Ru4NiPt3P4 (P-43m) / PBEsol / minimum optical phonon frequency ω_min at the Γ point (imaginary modes negative) 67.23 1/cm
BaSb (#189) / r2SCAN / minimum optical phonon frequency ω_min at the Γ point (imaginary modes negative) 57.92 1/cm / orientation-averaged phonon thermal conductivity at 300 K 1.996 W/(m·K) / lattice thermal conductivity perpendicular to the c axis at 300 K 2.050 W/(m·K) / κL along the c axis at 300 K 1.887 W/(m·K) / average κL at 300 K (isotopically pure) 2.001 W/(m·K)
La₂ZrScGe₂ (#71) / PBEsol / minimum optical phonon frequency ω_min at the Γ point (imaginary modes negative) 68.43 1/cm
CdZn₂SSe₂ (#119) / PET-OMAD-S (machine-learned potential) / minimum optical phonon frequency ω_min at the Γ point (imaginary modes negative) 48.48 1/cm
TiSn₃S₃Se₅ (#156), ε_[11̄00] = -0.8%, uniaxial / PET-MAD-S 1.6+D3(BJ) (machine-learned potential) / minimum optical phonon frequency ω_min at the Γ point (imaginary modes negative) 16.54 1/cm
Nb₃Au₂ (#139), ε_[100] = -1.5%, uniaxial / PET-OMat-S (machine-learned potential) / minimum optical phonon frequency ω_min at the Γ point (imaginary modes negative) 82.34 1/cm
Rb₄H₄TeSSe₂ (#8), cell parameters taken from Cs₄H₄TeSSe₂ / r2SCAN / minimum optical phonon frequency ω_min at the Γ point (imaginary modes negative) 30.39 1/cm / average high-frequency dielectric constant 2.668 / isotropically averaged refractive index n(λ → ∞) 1.633
hexagonal CsVCl3 (P63/mmc) / LDA (remark: not the ground state) / minimum optical phonon frequency ω_min at the Γ point (imaginary modes negative) 54.26 1/cm
Li₃AsSe₃S (#8), cell parameters taken from Li₃SbSe₃S / PBEsol / minimum optical phonon frequency ω_min at the Γ point (imaginary modes negative) 53.65 1/cm
In₄Al₂AsSb₅ (#156), -2% equibiaxial strain in (0001) / r2SCAN / minimum optical phonon frequency ω_min at the Γ point (imaginary modes negative) 25.07 1/cm
CsYSe₂ (#160) / PBEsol / minimum optical phonon frequency ω_min at the Γ point (imaginary modes negative) 57.09 1/cm
Ta₂CoRu₅ (#139), P = 6 GPa / r2SCAN / minimum optical phonon frequency ω_min at the Γ point (imaginary modes negative) 68.57 1/cm